Calculations on LaAu₂ZnAl(100) surface (I-4m2) (6.3 Å thick) with DFT-HSE06 yield a theoretical band gap of 0.00 eV.

With DFT-r2SCAN, we obtain for the (101) surface of Y4Sc3 (I4/mmm) (6.8 Å film) a theoretical band gap of 0.00 eV.

With HISS, we obtain for ScZr₇ (Immm) a theoretical band gap of 0.00 eV.

Calculations on CrIrNi(010) surface (P2₁/m) (4.2 Å thick) with DFT-HSE06 yield a theoretical band gap of 0.00 eV.

With DFT-HSE06, we obtain for Ag₁₂Al₅Ga (P-62m) a theoretical band gap of 0.00 eV.

Calculations on CdZn₅Se₄Te₂ (P31m) with SOGGA11-X yield a theoretical band gap of 3.63 eV.

With vdW-DF-C09, we obtain for a two-dimensional (2D) nanosheet of PH₄I (P4/nmm) (number of layers: 3) a theoretical band gap of 3.34 eV.

Calculations on MnPdNiGa(100) surface (I-4m2) (3.8 Å thick) with r2SCAN+SOC yield a theoretical band gap of 0.00 eV.

With DFT-HSE06, we obtain for BaSrGe₂N₄ (I-4) a theoretical band gap of 3.95 eV.

With DFT-PBEsol, we obtain for HfNb₃C₂N₂ (Cm) a theoretical band gap of 0.00 eV.

With DFT-PBEsol, we obtain for the (001) surface of CaCO3-IIIb (P-1) (12.4 Å film) a theoretical band gap of 4.45 eV.

Calculations on a (11-20)-cut slab of SrNiSi₂ (about 10 Å thick, orientation given in the ordered crystal's axes, with iridium in place of the outermost nickel) with DFT-HSE06 yield a theoretical band gap of 0.00 eV.